Calculated properties

With r2SCAN, we obtain for rhombohedral Sc₂₉S₃₅ (R-3) a D_calc of 3.23 g/cm³, an energy relative to competing phases of 86 meV atom⁻¹, an atomization energy per atom of 5.57 eV/atom and an electronic DOS g(EF) of 0.39 per eV per atom.

Calculations on monoclinic Hg₂WMoO₈ (Pc) with r2SCAN yield a D_calc of 7.95 g/cm³, an energy relative to competing phases of 11 meV atom⁻¹ and an atomization energy per atom of 4.74 eV/atom.

Calculations on Al35VN36 (P3m1) with r2SCAN yield a D_calc of 3.31 g/cm³, an energy relative to competing phases of 22 meV atom⁻¹ and an atomization energy per atom of 5.81 eV/atom.

With r2SCAN, we obtain for monoclinic Sr₃Cu₃Mn₂O₄Se₃ (Pm) a D_calc of 5.80 g/cm³, an energy relative to competing phases of 99 meV atom⁻¹, an atomization energy per atom of 4.55 eV/atom and an electronic DOS g(EF) of 0.20 per eV per atom.

With r2SCAN, we obtain for Si (P42/ncm) a D_calc of 2.24 g/cm³, an energy relative to competing phases of 58 meV atom⁻¹ and an atomization energy per atom of 4.61 eV/atom. Experiment gives Si (cubic, Fd-3m) a density of 2.33 g/cm³ (298 K). Experiment gives Si (phase not stated) a cohesive energy of 4.68 eV per atom (sublimation enthalpy).

With r2SCAN, we obtain for monoclinic V₆CN (C2) a D_calc of 6.01 g/cm³, an atomization energy per atom of 5.64 eV/atom and an electronic DOS g(EF) of 0.512 per eV per atom.

With r2SCAN, we obtain for rhombohedral Ti₅Ta₂Si₂N₁₀ (R-3m) a D_calc of 6.92 g/cm³, an energy relative to competing phases of 65 meV atom⁻¹, an atomization energy per atom of 6.66 eV/atom and an electronic DOS g(EF) of 0.37 per eV per atom.

Calculations on tetragonal Sr₂CuSIF₂ (P4/nmm) with r2SCAN yield a D_calc of 4.83 g/cm³, an energy relative to competing phases of 17 meV atom⁻¹ and an atomization energy per atom of 4.57 eV/atom.